DFT results

When the (100) surface of FePt (C2/m) (8.6 Å film) is calculated with vdW-DF2, the net magnetic moment μ is 1.66 Bohr magnetons per atom.

We ran HISS on Cs₂MnSnTe₄ (0 0 1) (#70) (6.3-Å-thick slab) and found that its net magnetic moment μ is 0.62 Bohr magnetons per atom.

When CoAuAgSn2 (P3m1) is calculated with HSE03, the net magnetic moment μ is 0.23 Bohr magnetons per atom.

We ran PBEsol on the (010) surface of Fe2Rh2Pt5 (Fmmm) (11.4 Å film) and found that its net magnetic moment μ is 0.91 Bohr magnetons per atom.

We ran AM05 on MnNi₃ (0001) (#194) (6.1-Å-thick slab) and found that its net magnetic moment μ is 1.30 Bohr magnetons per atom.

When a 2D sheet of neodymium bromide (NdBr₃) (#63) (1L) is calculated with rVV10+SOC, the net magnetic moment μ is 0.74 Bohr magnetons per atom.

We ran r²SCAN on the (110) surface of TaNbCrRu (P4mm) (4.4 Å film) and found that its net magnetic moment μ is 0.49 Bohr magnetons per atom.

We ran HSEsol on KPrS2 (R-3m) and found that its net magnetic moment μ is 0.50 Bohr magnetons per atom.

When the (11-20) surface of CoNiCu2 (P-6m2) (4.9 Å film) is calculated with HSE06 (remark: doubtful: the cells may be in different spin or electronic states, so their differences needn't come from the stated change), the net magnetic moment μ is 0.72 Bohr magnetons per atom.

When MgFeIr₂ (#225) is calculated with r²SCAN, the net magnetic moment μ is 1.05 Bohr magnetons per atom.

When a (110) slab of TiCo₂Si (approximately 8 Å thick, with Ni on the outermost Co sites) is calculated with SOGGA (remark: doubtful), the net magnetic moment μ is 0.22 Bohr magnetons per atom.

We ran HSE06 on FeAu2Ag6 (P-1) and found that its net magnetic moment μ is 0.39 Bohr magnetons per atom.

We ran LDA on UCu₂P₂ (11-20) (#164) (3.8-Å-thick slab) and found that its net magnetic moment μ is 0.40 Bohr magnetons per atom.

When double perovskite In₂MnNiO₆ (0 1 0) (8.0-Å-thick slab) is calculated with PBEsol, the net magnetic moment μ is 0.50 Bohr magnetons per atom.

When Ti₇Co₆ (10-11) (#166) (4.2-Å-thick slab) is calculated with vdW-DF-C09, the net magnetic moment μ is 0.22 Bohr magnetons per atom.

We ran LDA on alpha-titanium trichloride (#148) and found that its net magnetic moment μ is 0.25 Bohr magnetons per atom.

When CoAs₂O₆ (#162) is calculated with PBEsol (remark: not the ground state), the net magnetic moment μ is 0.33 Bohr magnetons per atom.

We ran PBEsol on the (0001) facet of plutonium trichloride (PuCl₃) (#176) (10.4-Å-thick slab) and found that its net magnetic moment μ is 1.25 Bohr magnetons per atom.

When Ru₂Ge₃ (#139) is calculated with SCAN (remark: doubtful: the run may have ended in a false, metastable or unconverged electronic or spin state), the net magnetic moment μ is 0.00 Bohr magnetons per atom.

We ran HLE16 on the (10-10) facet of cobalt antimonate (CoSb₂O₆) (#162) (9.0-Å-thick slab) (remark: not the ground state) and found that its net magnetic moment μ is 0.33 Bohr magnetons per atom.

We ran r²SCAN on Pt₆Ni₅P (0 1 0) (#71) (10.4-Å-thick slab) and found that its net magnetic moment μ is 0.48 Bohr magnetons per atom.

We ran HSE06 on the (10-10) surface of Ti2FeAl3 (P63/mmc) (13.1 Å film) and found that its net magnetic moment μ is 0.52 Bohr magnetons per atom.

We ran PBEsol on Tl₂MnCl₂Br₄ (1 0 1) (#139) (17.1-Å-thick slab) and found that its net magnetic moment μ is 0.33 Bohr magnetons per atom.

We ran HSEsol on MnIr₄ (#87) (remark: not the ground state) and found that its net magnetic moment μ is 0.75 Bohr magnetons per atom.